Simulation summary

With HSE06, we obtain for the complex formed by B replacing Si and Zr replacing Si (B_Si–Zr_Si) in alpha-quartz silica in P3221 (remark: the host may rearrange around B_Si–Zr_Si(+1)) a net spin moment at charge +1 of 2 μ_B.
With HSE06, we obtain for the complex formed by a substitutional Zn atom and Ni at an interstitial site (Zn_Si–Ni_i) in c-silicon (remark: another spin is within 0.1 eV) a net spin moment at charge 0 of 2 μ_B.
With HSE06, we obtain for the complex formed by N at an interstitial site and N at an interstitial site (N_i–N_i) in monoclinic hafnium oxide (remark: N_i–N_i(-6) can rearrange into a lower defect; N_i–N_i(-6) is lower with its parts further apart; the host may rearrange around N_i–N_i(-6); N_i–N_i(-6) may not be converged) a net spin moment at charge -6 of 0 μ_B.
Calculations on B on Ga's site next to Zn on Ga's site in wurtzite GaN in P63mc with HSE06 yield a net spin moment at charge 0 of 1 μ_B and a net spin moment at charge -1 of 0 μ_B.
Calculations on the complex formed by Ca replacing Al and an Al vacancy (Ca_Al–V_Al) in α-alumina with HSE06 (remark: Ca_Al–v_Al can rearrange into a lower defect) yield a net spin moment at charge -2 of 0 μ_B and a net spin moment at charge -3 of 1 μ_B.
With HSE06, we obtain for the complex formed by Sb replacing Si and a Si vacancy (Sb_Si–V_Si) in zinc-blende Si0.5Ge0.5 (ordered alloy) (remark: Sb_Si–v_Si(+1) can rearrange into a lower defect; Sb_Si–v_Si can rearrange into a lower defect) a net spin moment at charge +1 of 0 μ_B.
With HSE06, we obtain for Hf on Al's site next to a vacancy of Al in rhombohedral LaAlO3 in R-3c a net spin moment at charge -2 of 0 μ_B.
With HSE06, we obtain for the complex formed by Si replacing Ga and a Ga vacancy (Si_Ga–V_Ga) in InGaZnO4 (IGZO) in P2/m (ordered alloy) (remark: Si_Ga–v_Ga can rearrange into a lower defect) a net spin moment at charge -2 of 0 μ_B.
With HSE06, we obtain for the complex formed by Ga replacing Hf and Y replacing Zr (Ga_Hf–Y_Zr) in ordered Hf0.5Zr0.5O2 in Pc (ordered alloy) (remark: the host may rearrange around Ga_Hf–Y_Zr(+2)) a net spin moment at charge +2 of 2 μ_B.
Calculations on the complex formed by B replacing C and B replacing Si (B_C–B_Si) in 3C-silicon carbide in F-43m with HSE06 yield a net spin moment at charge +1 of 1 μ_B, a net spin moment at charge 0 of 0 μ_B, a net spin moment at charge -1 of 1 μ_B and a net spin moment at charge -2 of 0 μ_B.
Calculations on the complex formed by C replacing O and F replacing O (C_O–F_O) in β-gallium oxide in C2/m with HSE06 yield a net spin moment at charge +1 of 0 μ_B and a net spin moment at charge -1 of 0 μ_B.
With HSE06, we obtain for Al on C's site next to Mg on C's site in C in Fd-3m a net spin moment at charge +1 of 2 μ_B, a net spin moment at charge 0 of 1 μ_B and a net spin moment at charge -1 of 0 μ_B.
Calculations on Li on Mg's site next to a vacancy of O in MgO in Fm-3m with HSE06 yield a net spin moment at charge +1 of 0 μ_B, a net spin moment at charge 0 of 1 μ_B and a net spin moment at charge -1 of 0 μ_B.
Calculations on the complex formed by S replacing N and H at an interstitial site (S_N–H_i) in c-boron nitride with HSE06 (remark: S_N–H_i(+2) is lower with its parts further apart) yield a net spin moment at charge +2 of 0 μ_B.
With HSE06, we obtain for Al on Ge's site next to Sb on Ge's site in diamond-cubic Ge in Fd-3m a net spin moment at charge 0 of 0 μ_B.
With HSE06, we obtain for the complex formed by an Y vacancy and H at an interstitial site (V_Y–H_i) in cubic yttrium oxide in Ia-3 (remark: the host may rearrange around v_Y–H_i(+1)) a net spin moment at charge +1 of 1 μ_B.
With HSE06, we obtain for the complex formed by Be replacing In and Se replacing P (Be_In–Se_P) in zinc-blende indium phosphide in F-43m a net spin moment at charge 0 of 0 μ_B.
Calculations on Ta on W's site next to interstitial H in 2H-WSe2 in P63/mmc with HSE06 yield a net spin moment at charge 0 of 0 μ_B.
Calculations on N replacing O (N_O) in hexagonal lanthanum oxide with HSE06 (remark: the host may rearrange around N_O(+2)) yield a net spin moment at charge +2 of 1 μ_B.
With HSE06, we obtain for H at an interstitial site (H_i) in anatase (titanium dioxide) a net spin moment at charge +1 of 0 μ_B.
Calculations on Ga replacing Cd (Ga_Cd) in zinc-blende cadmium telluride in F-43m with HSE06 yield a net spin moment at charge +1 of 0 μ_B.
With HSE06, we obtain for the complex formed by C replacing O and Zn replacing In (C_O–Zn_In) in bixbyite indium oxide in Ia-3 a net spin moment at charge +3 of 0 μ_B.
Calculations on the complex formed by Ga replacing Sn and K replacing Sn (Ga_Sn–K_Sn) in romarchite (tin monoxide) with HSE06 yield a net spin moment at charge 0 of 0 μ_B and a net spin moment at charge -2 of 0 μ_B.
With HSE06, we obtain for the complex formed by Al replacing Zr and Ge replacing Zr (Al_Zr–Ge_Zr) in monoclinic zirconia in P21/c a net spin moment at charge 0 of 1 μ_B, a net spin moment at charge -1 of 0 μ_B and a net spin moment at charge -3 of 0 μ_B.